Computed values

| crystal | symmetry | method | density of states within about 0.2 eV of the Fermi energy [states/eV per atom] |
|---|---|---|---|
| Ti3Nb | Pmmn, orthorhombic | TM | 1.273 |
| B4NP2Sb | P3m1, trigonal | PBEsol | 0.138 |